Calculated properties

With RPBE ΔSCF on r²SCAN+rVV10 geometries, we obtain for a surface W atom (bonded to 10 W, and to C and O of the adsorbate; 0.1 Å above the adsorbate-free surface's top heavy atom; one of 3 alike) beside the adsorbed product of the step Ru(dmbd)(CO)3 → Ru(dmbd)(CO)2* + CO* (dmbd = 2,3-dimethylbutadiene) on adsorbate-free W(110) (coverage 0.88 per nm²) (remark: its lab check passed, but had no case like this; the product may have lower forms) a core-level W 4f7/2 binding energy (from the Fermi level, calibrated to one measured line) of 31.33 eV and a core-level W 4f7/2 binding-energy shift (relative to the substrate's own line) of -0.06 eV.